Calculated properties

According to TM, LiCu3ZrSe4 (P-43m) has an energy of formation of -0.66 eV per atom.
According to PBEsol, Sn₃PbSSeTe₂ (I4mm) has an energy of formation of -0.35 eV per atom.
According to r2SCAN+D3(BJ), InAl₃Ga₂Se₅S (Cm) has an energy of formation of -0.79 eV per atom.
According to OFR2, Au₂AgIn₂ (Pmmn) (remark: doubtful: it includes the strain energy of another functional's geometry) has an energy of formation of -0.18 eV per atom.
According to LDA, Bi4SSeTe4 (Cm) (remark: doubtful: it includes the strain energy of another functional's geometry) has an energy of formation of -0.24 eV per atom.
According to r²SCAN, Fe4Al3Si (P4/mmm) (remark: doubtful: it includes the strain energy of another functional's geometry) has an energy of formation of -0.20 eV per atom.
At the r2SCAN+rVV10 level, Lu₆TeO₁₂ (R-3) (remark: doubtful: it includes the strain energy of another functional's geometry) shows an energy of formation of -3.48 eV per atom.
At the LDA level, Co₆NiCu₃ (P3m1) (remark: doubtful: it includes the strain energy of another functional's geometry) shows an energy of formation of 0.10 eV per atom.
According to LDA, GaAl2P3 (C2221) (remark: doubtful: it includes the strain energy of another functional's geometry) has an energy of formation of -0.53 eV per atom.
At the LDA level, SnSSe (Pccm) (remark: doubtful: it includes the strain energy of another functional's geometry) shows an energy of formation of -0.24 eV per atom.
At the PET-OMat-S+D3(BJ) (machine-learned potential) level, PtGeS (Pca2₁) shows an energy of formation of -0.69 eV per atom.
According to SCAN, BaSrSn₂N₄ (I-4) (remark: doubtful: it includes the strain energy of another functional's geometry) has an energy of formation of -0.41 eV per atom.
At the r²SCAN level, NaLi₂AcP₂ (P-3m1) shows an energy of formation of -1.07 eV per atom.
At the HSE06 level, Ir3Pt (P4/mmm) (remark: doubtful: it includes the strain energy of another functional's geometry) shows an energy of formation of 0.05 eV per atom.
At the vdW-DF3-opt1 level, BaPdGe₂ (R-3m) (remark: doubtful: it includes the strain energy of another functional's geometry) shows an energy of formation of -0.66 eV per atom.
At the HSE06 level, Ag₂PbMnCl₆ (R-3) shows an energy of formation of -1.08 eV per atom.